Computed values

According to r2SCAN with semicore states, an O atom (bonded to 3 In at 2.09 to 2.15 Å) in amorphous form of In2O3 (quenched sample no. 3, free of defects) (remark: such values missed their lab check; a learned potential made the glass) has a quadrupole coupling C_Q of ¹⁷O of 4.89 MHz. According to ωB97M-V//ωB97X-D3(BJ), the gas-phase dissociative electron attachment e⁻ + BH(NMe2) → BH + NMe2⁻ (remark: not checked against measurements) has a thermochemical threshold energy at 0 K of 4.11 eV. According to DD-RSH-CAM, a chlorine dopant on a phosphorus site in zinc-blende BP has a transition level above valence band (+2/+1) of 0.74 eV, a transition level below conduction band (+2/+1) of 1.22 eV, a transition level above valence band (+1/0) of 1.39 eV and a transition level below conduction band (+1/0) of 0.57 eV. At the LAK level, MgAlSi (space group Pnma) (r2SCAN structure, axes b < a < c) shows a product ρλ of resistivity and mean free path (constant mean free path, along a) of 42.6 ×10⁻¹⁶ Ω m², a product ρλ of resistivity and mean free path (constant mean free path, along b) of 10.1 ×10⁻¹⁶ Ω m², a product ρλ of resistivity and mean free path (constant mean free path, along c) of 13.4 ×10⁻¹⁶ Ω m² and a product ρλ of resistivity and mean free path (constant mean free path, from the conductivity's mean over directions) of 15.2 ×10⁻¹⁶ Ω m². At the DFT-PBEsol level, a palladium dopant on a silicon site in 4H-SiC (4H polytype, hexagonal silicon site, q = -1, 3 unpaired spins) (remark: its small supercell probably lowers the symmetry; from a small supercell, whose images affect the defect strongly) shows an on-site force constant of Pd (softest direction) of 13.1 eV/Å², an on-site force constant of Pd (intermediate direction) of 13.3 eV/Å² and an on-site force constant of Pd (stiffest direction) of 13.6 eV/Å². According to RPBE + transition-state theory with r2SCAN vibrations, Al4Ca (space group I4/mmm) (0.2 at.% excess Al) (remark: the same calculation in r2SCAN missed its lab check on diffusion in compounds; a lower path may exist) has a Arrhenius activation energy at 300 °C of the net-transport (not tracer) diffusivity of whole formula units (in the basal plane) of 1.62 eV, a log10 of the net-transport (not tracer) diffusivity of whole formula units in cm²/s at 100 °C (in the basal plane) of -28.7, a log10 of the net-transport (not tracer) diffusivity of whole formula units in cm²/s at 300 °C (in the basal plane) of -21.1 and a log10 of the net-transport (not tracer) diffusivity of whole formula units in cm²/s at 400 °C (in the basal plane) of -18.9. At the scalar-relativistic Hartree-Fock level, an isolated neutral Cl–Re atom pair (lowest-lying state found, central collision (b = 0), energy in the centre-of-mass frame) (remark: not checked against measurements) shows a distance of closest approach (at 300 eV) of 0.832 Å, a distance of closest approach (at 1000 eV) of 0.593 Å and a distance of closest approach (at 3000 eV) of 0.4193 Å. At the B3LYP-D4/C-PCM level, the intermediate in the aqueous cleavage of the Si-N bond of Si(CH2SiH3)(OH)2-NHSiH3 (a cluster model of SiCN) by acid hydrolysis with H3O⁺ (3 further explicit waters, etchant at 1 mol/L, associative path; at this point: adduct) shows a Si-N distance (bond to the leaving group) of 1.979 Å. According to CCSD(T)//ωB97X-D3(BJ), the reaction Ir(CO)(NO)(g) + e⁻ → Ir(NO)⁻(g) + CO⁺(g) + e⁻ (remark: not checked against measurements; some of this molecule's thresholds have a large triples correction) has a thermochemical threshold energy at 0 K of 14.84 eV. According to rev-vdW-DF2, CH2CCC adsorbed on the Ru (10-15) facet has a shortest bond from adsorbate C to surface Ru of 1.99 Å, a longest C-C bond length within the adsorbate of 1.41 Å and a longest C-H bond length within the adsorbate of 1.10 Å. At the ωB97M-V//r2SCAN+rVV10 level, HF on clean Ge(100)-p(2×2) with buckled dimers (associative (non-dissociative) adsorption at 0.78 nm⁻²) (remark: the same calculation in r2SCAN+rVV10 missed its lab check) shows an adsorption energy (negative if bound) of -0.33 eV. At the RPBE on r2SCAN+rVV10 geometries level, single Ga atom on suspended single-layer 1T-SnS2 with one V_S in the top face (remark: the same calculation in r2SCAN+rVV10 missed its lab check) shows a binding energy (at its deepest site, against the free atom, positive if bound) of 2.74 eV, an energy relative to the free atom (at the transition state for passing through) of -0.60 eV, an energy relative to an adatom on the pristine sheet (at its deepest site) of -0.89 eV and an energy relative to an adatom on the pristine sheet (at the transition state for passing through) of 1.25 eV. At the rev-vdW-DF2//r2SCAN+rVV10 level, the reaction Si2H6(g) → SiH3* + SiH3* (dissociative adsorption) at the two atoms of one dimer (bare Ge and bare Ge) on strained Si0.5Ge0.5(001)-(2×1):H, lattice-matched in plane to Si (−2.0%), with the reaction site excluded from the H coverage (surface supercell of 2.36 nm²) (remark: not checked against measurements; one random arrangement of the alloy) shows an adsorption energy before reaction (negative if bound) of -0.42 eV and a reaction energy (from the separated reactants to the product) of -1.79 eV. According to PBEsol + non-self-consistent spin-orbit coupling on rescaled r2SCAN geometries, a freestanding 1.18-nm-diameter nanowire oriented along the [111] direction of Mo (space group Im-3m, no. 229) (periodic cell of 19 atoms, current parallel to the wire, at 300 K) (remark: not checked against measurements) has a ballistic conductance of 18.9 G₀, a ballistic conductance per cross-sectional area of 1.36 ×10¹⁵ S/m², a ratio to the bulk's ballistic conductance per area of 1.07 and a ratio to the bulk's conductivity (at the same constant relaxation time) of 0.681. At the PBE0-D3(BJ)//ωB97X-D3(BJ) level, CF3⁻ formation via As atom loss upon electron attachment to gas-phase As(CF3) (remark: not checked against measurements) shows a thermochemical threshold energy at 0 K of 0.80 eV. At the rev-vdW-DF2 level, an ordered monolayer of the alkene C6H12 (Si-H* + R-CH=CH2 → Si-CH2CH2R*, R = butyl) on Si(111), with one H on each top Si atom (3.91 molecules per nm², 2 per cell) (remark: this kind of calculation missed its lab check; such tilts were far too large) shows a mean tilt of the tails from the surface normal of 38.5 degrees. According to DD-PBE0, holes self-trapped as a peroxide in the +2 charge state in amorphous indium zinc oxide (In:Zn atomic ratio 2:1) (within a few Å of an O site at E_V, initially d(O–Zn) = 1.88, 1.90 Å and d(O–In) = 2.05 Å) (remark: a learned potential made the glass; not checked against measurements, and a related check on crystals missed; one site in one model) has a transition level below conduction band (+2/0) of 1.33 eV and a transition level above valence band (+2/0) of 1.21 eV. According to LAK on r2SCAN geometries, an O atom (bonded to 1 In, 1 Ga and 2 Zn at 1.90 to 2.18 Å) in amorphous InGaZnO4 cooled from the melt at 270 K/ps (quenched sample no. 4, free of defects) (remark: such values missed their lab check; a learned potential made the glass) has a quadrupole coupling C_Q of ¹⁷O of -3.28 MHz. According to rev-vdW-DF2//r2SCAN+rVV10, an inhibitor layer of pyrrole (bound by pyrrole → C4H4N* + ½ H2) on bare TiN(100) slab (supercell area of 1.78 nm²) (remark: r2SCAN+rVV10 missed its lab check on layers' densities and losses) has a reaction energy per added molecule (from 3.9 to 4.5 per nm²) of 0.07 eV. According to r2SCAN+rVV10, neodymium-doped wurtzite GaN (8.33% of cation sites) (stress-free, single Ga44Nd4N48 special quasirandom structure, lowest-barrier path found without constraints for polarization reversal in 48 formula units) (remark: 4f levels left out) has a volume per cation site (at the transition state) of 24.42 Å³, a c/a ratio (at the transition state) of 1.650 and a computed band gap (at the transition state) of 2.0 eV. According to DFT (LDA), TiO2 (anatase, 8 f.u. cell, 1 Zr in place of Ti) ((101) film at +2% biaxial strain, space group P1, the ideal anatase cell's axes) (remark: not checked against measurements; the cell is polar, so this may be a frozen ferroelectric's response; includes local shifts around the defects) has an ionic polarization from formal charges of 1.6 μC/cm². According to ωB97M-V//ωB97X-D3(BJ), the dissociative (e,2e) reaction of gas-phase PtOCl2 leading to neutral PtCl2 and the O⁺ ion (remark: not checked against measurements; a ground state's spin is unsure) has a thermochemical threshold energy at 0 K of 16.13 eV. At the a collision-limit estimate on ωB97M-V//PBE0-D3(BJ) level, the gas-phase reaction ZrCl3(acac) → ZrCl3 + acac (acac: acetylacetonato) (remark: not checked against measurements) shows a log10 of an upper bound on the high-pressure rate constant in s⁻¹ (200 °C) of -34.6, a log10 of an upper bound on the high-pressure rate constant in s⁻¹ (300 °C) of -25.0 and a log10 of an upper bound on the high-pressure rate constant in s⁻¹ (400 °C) of -18.3. At the DFT-PBEsol level, TiO2 (anatase, 8 f.u. cell, 4 Sn in place of Ti) (stress-free P2221 structure, one SQS configuration, indexed on the ideal anatase cell with a ≤ b, 0 K single-domain value at constant strain) (remark: the same calculation in r2SCAN+rVV10 missed its lab check; a very soft mode makes the permittivity uncertain along one axis) shows a lowest principal static permittivity of 14.5, a middle principal static permittivity of 69.5 and a highest principal static permittivity of 128.